ZnO (zinc oxide), nickel–vacancy pair moving on the zinc sublattice, path: the lowest for long-range travel within one plane, charge -2 | HSE06 hybrid DFT (remark: a rival form or path lies close; the supercell may bias an open shell's anisotropy; not checked against measurements) | slope of the migration barrier with tensile biaxial strain in the (001) plane: 74 meV/% | slope of the migration barrier with tensile strain under uniaxial stress along [100] (minimum over orientations): -11 meV/% | slope of the migration barrier with tensile strain under uniaxial stress along [100] (maximum over orientations): 85 meV/%
gaseous Si(NH2)⁻, triplet, anion of: amidosilicon | ωB97X-D3(BJ) (remark: a ground state's spin is unsure; the ion is at best metastable) | Si-N distance: 1.829 Å
m-ZrO$_2$ (011) slab in vacuum (P21/c, 5 cation layers), clean surface | r²SCAN+rVV10 (remark: the same calculation in HSE06 missed its lab check; the k-mesh can miss a band edge) | ionisation energy (from the bulk band edge, face with the higher vacuum level): 6.72 eV | ionisation energy (from the bulk band edge, face with the lower vacuum level): 6.34 eV
Mo (molybdenum) [Im$\bar{3}$m, #229], one-dimensional strain normal to (111), laterally clamped | r2SCAN meta-GGA (remark: past the first instability in r2SCAN) | true tensile stress (at 33% tensile strain): 45.6 GPa | true tensile stress (at 36% tensile strain): 45.2 GPa | true tensile stress (at 39% tensile strain): 45.0 GPa | true tensile stress (at 42% tensile strain): 44.8 GPa | true tensile stress (at 45% tensile strain): 44.7 GPa | true tensile stress (at 48% tensile strain): 44.5 GPa
surface reaction SiCl$_2$CH$_3$_ads → CH$_3$_ads + SiCl$_2$_ads on NiSi$_2$(111), Si termination | rev-vdW-DF2 (remark: not checked against measurements) | reaction energy (each species adsorbed separately): 0.19 eV
m-phase HfO$_2$(001) on an amorphous SiO$_2$ layer, O atom (bonded to 1 H at 0.96 Å and 3 Hf at 2.18 to 2.28 Å; bonded to the added H; 4.5 Å into the monoclinic HfO2 from the interface) at interstitial H (charge +1; 4.8 Å into the monoclinic HfO2 from the interface) in a stack | PBEsol ΔSCF on HSE06 geometries (remark: atoms' shifts narrowly missed their lab check; one small model of the interface) | core-level O 1s binding-energy shift (relative to the same atom without the defect): 2.30 eV | initial-state part of the O 1s shift (relative to the same atom without the defect): 1.58 eV | final-state (screening) part of the O 1s shift (relative to the same atom without the defect): 0.72 eV
Zr$_2$Si (dizirconium silicide) [I4/mcm, #140] | r²SCAN + Boltzmann transport (remark: this method missed its lab check) | phonon-limited resistivity at 373 K (along a): 40.2 μΩ cm | phonon-limited resistivity at 373 K (along c): 15.4 μΩ cm | phonon-limited resistivity at 373 K (averaged over directions): 26.1 μΩ cm
Si (silicon), fluorine–oxygen complex ($\mathrm{F_{i}}$–$\mathrm{O_{i}}$), charge 0, spin 1/2, about Cs symmetry, nucleus: Si with 4 Si at 2.31 to 2.37 Å and 1 F at 2.49 Å, 2.33 Å from the atom with the most spin | PBEsol on HSE06 geometries (remark: this charge is never the stable one; the isotropic part lacks core polarization) | isotropic ²⁹Si hyperfine coupling a: -42.9 MHz | axial ²⁹Si hyperfine coupling b (A∥ = a + 2b): -2.07 MHz
cyclo-CH(CH$_2$CH$_3$)CH$_2$CH$_2$CH$_2$CH$_2$ adsorbed on Rh(211) | RPBE//rev-vdW-DF2 (remark: the same calculation in rev-vdW-DF2 missed its lab check) | adsorption energy (negative if bound): 0.49 eV | formation energy (against CH4(g) and H2(g)): 6.16 eV
clean (0001) facet of Ru, full inhibitor layer of butylphosphonic acid (bound by BuPO3H2 → PC4H10O3* + ½ H2), inhibitor coverage 5.7 nm⁻² (molecules), 1.57 nm² cell | RPBE//r²SCAN+rVV10 (remark: r2SCAN+rVV10 missed its lab check on layers' densities and losses) | mean reaction energy per molecule: 0.28 eV | reaction energy of putting back the most weakly held molecule: 0.70 eV
InGaZnO$_4$ in a low-density amorphous state at 5.24 g/cm³, O atom (neighbours Ga at 1.89 Å (which has 4 O), In at 2.12 Å (3 O), In at 2.15 Å (5 O); 3.39 Å from the defect) at an O vacancy (charge 0; the missing O was bonded to 2 In and 2 Zn; nearest metals In at 1.5 Å, Zn at 2.3 Å, In at 2.3 Å, Zn at 3.3 Å and Ga at 3.4 Å) | LAK ΔSCF on r²SCAN geometries (remark: not checked against measurements; a learned potential made the glass) | core-level O 1s binding-energy shift (relative to its element's mean in the defect-free film): -0.20 eV
Cu (copper) [Fm$\bar{3}$m, #225], self-supporting film (orientation (111), thickness 0.62 nm), thickness 3 ML, temperature 300 K, current direction [10$\bar{1}$] | r2SCAN meta-GGA (remark: not checked against measurements) | ballistic conductance per width: 10.4 G₀/nm | ballistic conductance per cross-sectional area: 1.30 ×10¹⁵ S/m² | ratio to the bulk's ballistic conductance per area: 1.11 | ratio to the bulk's conductivity (at the same constant relaxation time): 1.04
amorphous HfO$_2$ with 6.7 OH per 100 Å² of surface, reaction [C5H7O2]* + HfCp(NMe2)3 → NMe2* + [C5H7O2]Hf(C5H5)(NMe2)2* (HfCp(NMe2)3 = (cyclopentadienyl)tris(dimethylamido)hafnium) at a full inhibitor layer of acetylacetone (enol) (bound by Hacac + OH* → C5H7O2* + H2O; 3.3 per nm²), less one molecule per cell,, in-plane cell area 1.19 nm², pressure of the gas 10 Pa | transition-state theory on ωB97M-V//r²SCAN+rVV10 (remark: not checked against measurements; a higher saddle may lie on the way; from a constrained structure, not a true saddle; one patch of a glass that a learned potential made; other bonds change too; with estimated vibrations) | log10 of the net rate per site in s⁻¹, ignoring competing reactions (150 °C): -25.6 | log10 of the net rate per site in s⁻¹, ignoring competing reactions (250 °C): -21.6 | log10 of the net rate per site in s⁻¹, ignoring competing reactions (350 °C): -18.9
cubic diamond (carbon), iron in an interstitial position ($\mathrm{Fe_{i}}$), at the energy minimum of the migration path | r2SCAN meta-GGA (remark: a rival form or path lies close; this method missed its lab check) | relaxation volume (charge 0): 15.6 Å³
boron-doped Hf$_{0.5}$Zr$_{0.5}$O$_2$, antipolar orthorhombic phase (Pbca), 12.5% of cation sites doped, 3.12% of oxygen sites vacant as compensation, fully relaxed Hf$_{14}$Zr$_{14}$B$_4$O$_{62}$ supercell, one special quasi-random structure | r²SCAN+rVV10 (remark: not checked against measurements) | energy relative to the polar Pca21 phase: -9.1 meV per formula unit
vapor-phase SiF$_2$ insertion into a bond of SiH$_2$Cl$_2$ producing SiHCl$_2$SiHF$_2$ | ωB97X-D3(BJ) | Si-H distance (broken bond, in the product): 3.22 Å | Si-H Mayer bond order (broken bond, in the product): 0.00 | Si-Si distance (new bond in the product): 2.33 Å | Si-Si Mayer bond order (new bond in the product): 0.90 | Si-H distance (new bond in the product): 1.48 Å | Si-H Mayer bond order (new bond in the product): 0.94
NaCl-type zirconium monoarsenide, crystal structure from r2SCAN | PBEsol + Boltzmann transport with a constant mean free path (remark: the same calculation in r2SCAN missed its lab check; the lattice has imaginary phonons at 295 K in one or more functionals) | apparent carrier density from the size of the mean Hall coefficient at 295 K: 3.54 ×10²² cm⁻³ | Hall mobility at 295 K per nm of mean free path: 1.70 cm²/(V s)
WCl$_5$ on hydroxylated rutile SnO$_2$ (110) with 4.7 on-top OH and 4.7 bridging OH groups per nm², adsorbed without dissociation, 0.78/nm² | rev-vdW-DF2//r²SCAN+rVV10 (remark: not checked against measurements; the gap nearly closes, so it's sensitive to the cell and method; depends on the slab's thickness; a bond of the surface opens) | adsorption energy (negative if bound): -2.11 eV
alpha-quartz SiO2 [P3221], Pt on Si's site, in its lowest form at each charge | HSE06 hybrid DFT (remark: a doubtful state; depends on the cell's size; not checked against measurements) | relaxation volume (charge -1, Fermi level at the valence band top): 37.5 Å³ | relaxation volume (charge -1, Fermi level at the conduction band bottom): 20.7 Å³
amorphous Ta$_2$O$_5$ with 4.7 OH per 100 Å² of surface, reaction OH* + aniline → NHPh* + H2O, in-plane cell area 1.27 nm², pressure of the gas 10 Pa | transition-state theory on r²SCAN+rVV10 (remark: this method missed its lab check on sticking probabilities; one patch of a glass that a learned potential made; the slab has a lower form) | Arrhenius activation energy of the reaction from the adsorbed state (250 °C): 1.24 eV | log10 of the prefactor of the reaction from the adsorbed state in s⁻¹ (250 °C): 12.6 | log10 of the rate constant of the reaction from the adsorbed state in s⁻¹ (250 °C): 0.7 | log10 of the reverse rate constant in s⁻¹ (250 °C): 10.5 | log10 of the reaction probability per collision (250 °C): -4.4
SiC (silicon carbide) [P6$_3$mc, #186], 4H polytype, pure shear stress on the (11$\bar{2}$0) plane in the [0001] direction | RPBE | true shear stress (at 1.4% shear strain): 2.18 GPa | true shear stress (at 3.5% shear strain): 5.45 GPa | true shear stress (at 7% shear strain): 10.8 GPa | true shear stress (at 10.5% shear strain): 16.0 GPa | true shear stress (at 14% shear strain): 20.9 GPa | true shear stress (at 17.5% shear strain): 25.4 GPa
amorphous In-Zn oxide (In:Zn = 1:2), O atom (bonded to 2 In and 2 Zn; 3.30 Å from the defect) at interstitial H (charge -1; as a hydroxyl; nearest metals In at 2.6 Å, Zn at 2.7 Å, In at 2.8 Å, Zn at 2.8 Å and Zn at 2.9 Å) | r2SCAN meta-GGA (remark: such values missed their lab check; a learned potential made the glass; metals trap two of the electrons, and in HSE06 such forms are almost never as stable as charge +1; includes a lasting rearrangement of the glass) | quadrupole coupling C_Q of ¹⁷O: 1.54 MHz | field-gradient asymmetry η: 0.60
F⁻ attack on a Si(OH)$_3$-OSiH$_3$ cluster representing SiO$_2$ with Si–O bond rupture in aqueous medium, no further explicit waters, etchant at 1 mol/L, associative path | LC-ωPBE-D3(BJ)/SMD//B3LYP-D4 (remark: this method missed its lab check; the change with temperature is unreliable; with so few waters the separated reactants lie too high, so the etchant seems too reactive) | log10 of the Eyring rate per bond in s⁻¹ (80 °C, 1 mol/L of etchant): 6.0
alpha-alumina, iron replacing aluminum ($\mathrm{Fe_{Al}}$), charge +1, spin 1, about C1 symmetry, nucleus: O with 1 Fe at 1.84 Å and 3 Al at 1.90 to 2.05 Å, 1.84 Å from the atom with the most spin | r²SCAN on HSE06 geometries (remark: in a test radical the isotropic part was over 25% off the all-electron value) | isotropic ¹⁷O hyperfine coupling a: -4.83 MHz | axial ¹⁷O hyperfine coupling b (A∥ = a + 2b): 4.55 MHz
gas-phase dissociation Re(NMe2) → Re + NMe2 | PBE0-D3(BJ)//ωB97X-D3(BJ) (remark: not checked against measurements) | bond dissociation energy at 0 K: 2.30 eV
the transition state of the gas-phase reaction Hf(CH3O)3Cp + cyclo[OSiH2OSiH2OSiH2] → Hf(OSiH2OSiH2OSiH2OCH3)(CH3O)2Cp, singlet path; second reactant: a molecular model of a siloxane ring of three Si; surface modeled: silica | ωB97X-D3(BJ) | Si-O distance (forming bond): 1.82 Å | Si-O Mayer bond order (forming bond): 0.68
ZrCuSn [Pnma, #62], relaxed using the r2SCAN functional, b the shortest axis and c the longest | LAK | product ρλ of resistivity and mean free path (constant mean free path, along a): 14.6 ×10⁻¹⁶ Ω m² | product ρλ of resistivity and mean free path (constant mean free path, along b): 27.6 ×10⁻¹⁶ Ω m² | product ρλ of resistivity and mean free path (constant mean free path, along c): 29.6 ×10⁻¹⁶ Ω m² | product ρλ of resistivity and mean free path (constant mean free path, from the conductivity's mean over directions): 21.6 ×10⁻¹⁶ Ω m²
the Σ3 (110) twist grain boundary in rock-salt ZrN | r2SCAN meta-GGA (remark: not checked against measurements) | work of separation to the crystal's plain, relaxed faces: 3.18 J/m² | work of cleaving the perfect crystal on the boundary's planes: 5.46 J/m²
the gas-phase dissociation Mo(NtBu)(NH2) → Mo(NtBu) + NH2 | PBE0-D3(BJ)//ωB97X-D3(BJ) (remark: not checked against measurements; a ground state's spin is unsure) | bond dissociation energy at 0 K: 4.19 eV
La-doped t-Hf$_{0.5}$Zr$_{0.5}$O$_2$ (P42/nmc) with 6.25% cation substitution, 1.56% charge-compensating and 1.56% uncompensated O vacancies per O site, fully relaxed Hf$_{15}$Zr$_{15}$La$_2$O$_{62}$ supercell, one special quasi-random structure | r2SCAN meta-GGA (remark: not checked against measurements; the tetragonal cell is distorted, and is tetragonal only on average; the cell is held, and may deform if free) | mean optical permittivity: 5.04
BaMo3Se3 [P63/m], r2SCAN structure | r²SCAN with spin–orbit coupling | product ρλ of resistivity and mean free path (constant mean free path, along a): 174 ×10⁻¹⁶ Ω m² | product ρλ of resistivity and mean free path (constant mean free path, along c): 14.8 ×10⁻¹⁶ Ω m² | product ρλ of resistivity and mean free path (constant mean free path, from the conductivity's mean over directions): 38.0 ×10⁻¹⁶ Ω m²
aqueous equilibrium [SiO(OH)3]⁻ + C6H6O3 ⇌ [Si(C6H5O3)(OH)4]⁻, ligand, in any protonation state: maltolate | ωB97M-V/C-PCM//B3LYP-D4 with no outer waters (remark: not checked against measurements, and ωB97M-V/SMD's mean absolute error on binding constants is 8.1 log units) | log10 of the equilibrium constant at 25 °C: -0.2